transition-state theory on ωB97M-V//r2SCAN+rVV10 gives the reaction O-H* + AlEt3 → O-AlEt2* + C2H6 (first ligand exchange) on hydroxyl-covered α-Al2O3(0001) surface bearing 15.3 bridging OH groups nm⁻² (1.37 nm² cell) (remark: r2SCAN+rVV10 missed its lab check on barriers; a higher saddle may lie on the way) a log10 of the rate constant in s⁻¹ from the adsorbed state at 100 °C of 3.2, a log10 of the rate constant in s⁻¹ from the adsorbed state at 200 °C of 5.2, a log10 of the rate constant in s⁻¹ from the adsorbed state at 300 °C of 6.5 and a log10 of the rate constant in s⁻¹ from the adsorbed state at 400 °C of 7.4. DFT-LDA gives ZrO2:Sr (Pca2₁, 3.12% cation-site substitution, 1.56% of O sites vacant for charge balance) ((111) film at -2% biaxial strain, one quasi-random Zr31SrO63 cell, uniform polarization reversal with the polar and spacer layers swapping roles) (remark: not checked against measurements) a barrier height for polarization switching of 38.5 meV per formula unit, an energy of the switched state relative to the initial state, with the dopant sites unchanged of 35.3 meV per formula unit and a spontaneous polarisation along c, taken as half the switched charge of 52.2 μC cm⁻². r2SCAN + dilute-defect thermodynamics predicts that Mo vacancy in Mo3Al (Pm-3n) (remark: not checked against measurements) has a low-temperature effective formation energy at exact stoichiometry of 3.34 eV. rev-vdW-DF2 gives an ordered monolayer of the thiol C18H38S (R-SH → RS* + ½ H2, R = octadecyl) on clean TiN(100) surface (3.2 molecules per nm², 2 per cell) (remark: this kind of calculation missed its lab check; such tilts were far too large) an average chain tilt angle with respect to the surface normal of 56.5 deg. CCSD(T)//ωB97X-D3(BJ) gives TiCl2(NH2) → TiCl2 + NH2 (gas phase) (remark: not checked against measurements) a bond dissociation energy at 0 K of 4.00 eV. rev-vdW-DF2 gives Br substituting for one Cu atom in the first layer of the Cu(111) surface (Br relaxes off the site) (remark: this method missed its lab check on pure metals) a Br-for-Cu substitutional energy with μ(Br) = E(HBr, gas) − ½E(H2, gas) and μ(Cu) = E(solid Cu) per atom of -0.84 eV and an energy of the impurity at this site relative to the same kind of site 4.1 Å deep (negative means more stable here) of -3.04 eV. r2SCAN on r2SCAN+rVV10 geometries gives one Cl2 molecule in reduced-density amorphous SiO2 (at one cell's lowest site, centred 3.26 Å from the nearest atom of the undisturbed glass, closest contact Cl to O 2.95 Å) (remark: not checked against measurements; the glass is a bond-switching model) an E(host + dissolved gas) − E(host) − E(free gas) of -0.16 eV. B2GP-PLYP-D3(BJ)//ωB97X-D3(BJ) gives H⁻ production by DEA to gas-phase MoH3 with MoH2 as the neutral fragment (remark: not checked against measurements) a thermochemical threshold at 0 K of 1.86 eV. r2SCAN-D4//ωB97X-D3(BJ) gives the gas-phase dissociative electron attachment e⁻ + SiMe2(nBu) → SiMe2 + nBu⁻ (remark: not checked against measurements) a thermochemical threshold at 0 K of 2.82 eV. r2SCAN+rVV10 gives RuCp2 adsorbed on Si0.5Ge0.5(100)-(2×1), with one H on each dimer atom (coverage 0.82 per nm², intact) (remark: one random arrangement of the alloy) a minimum non-bonding separation of adsorbate Ru from surface H of 3.18 Å. ωB97M-V//PBE0-D3(BJ) gives the gas-phase reaction ZrCl3(NMe2) → ZrCl3 + NMe2 (remark: not checked against measurements) a bond dissociation energy at 298 K (as an enthalpy) of 372.1 kJ mol⁻¹, a Gibbs free energy of reaction at 298 K and 1 bar of 320 kJ mol⁻¹, a Gibbs free energy of reaction at 500 K and 1 bar of 283 kJ mol⁻¹ and a Gibbs free energy of reaction at 700 K and 1 bar of 248 kJ mol⁻¹. B2GP-PLYP-D3(BJ)//ωB97X-D3(BJ) gives the MoF⁻ + F dissociation channel of electron attachment to an isolated MoF2 molecule (remark: not checked against measurements; a ground state's spin is unsure) a thermochemical threshold at 0 K of 4.48 eV. HSE06-D3(BJ)//r2SCAN+rVV10 gives the reaction Zr(hfac)2* + 2 F* → Zr vacancy + ZrF2(hfac)2(g) at a top Zr atom (originally bonded to 6 F) on ZrF4 (β polymorph), (100) surface (1.54 nm² cell) (remark: not checked against measurements; crowded by its periodic images) a desorption energy of the etching product of 2.96 eV. rev-vdW-DF2 predicts that the dissociation of adsorbed Al(CH3)3 into adsorbed Al(CH3)2 and CH3 on Al-terminated θ-CuAl2(001) with 6.8 preadsorbed CH3 per nm² (1.46 nm² cell) (remark: this method missed its lab check on clean surfaces' barriers; the surface itself rearranges; the layer rearranges into a higher form than its reference, and a lower one may exist) has a forward activation barrier from the adsorbed reactant of 1.05 eV, a reverse barrier height, Eb,rev, from products at infinite separation on the surface of 0.48 eV and a TS energy vs. gas-phase reactant of 0.54 eV. HSE06 ΔSCF predicts that a Si atom (bonded to 1 H at 1.70 Å and 4 Si at 2.32 to 2.46 Å; bonded to the added H; 7.9 Å into the Si from the interface) at interstitial H (charge -1; 9.0 Å into the Si from the interface) in a stack of SiO2/Si(001) under 1.5% biaxial compressive strain (remark: atoms' shifts narrowly missed their lab check; one small model of the interface; the frozen core made Si's shifts 12% too large in test molecules) has a Si 2p CLS vs. the average BE inside defect-free Si of -0.47 eV. transition-state theory on optB88-vdW//r2SCAN+rVV10 gives tricarbonyl(trimethylenemethane)ruthenium adsorbed on a full inhibitor layer of (dimethylamino)trimethylsilane (bound by SiMe3(NMe2) + H* → SiC3H9* + C2H7N; 2.7 per nm²), less one molecule per cell, on amorphous MoO3 slab with a surface OH density of 4.1 per nm², modeling the native oxide on molybdenum (1.46 nm² cell) (remark: not checked against measurements; a structure isn't fully relaxed; one patch of a glass that a learned potential made; with estimated vibrations) an Arrhenius desorption activation energy of the intact molecule at 250 °C of 1.02 eV, a lg(k_des/s⁻¹), molecular desorption, T = 150 °C of 5.4, a lg(k_des/s⁻¹), molecular desorption, T = 250 °C of 7.7 and a lg(k_des/s⁻¹), molecular desorption, T = 350 °C of 9.3.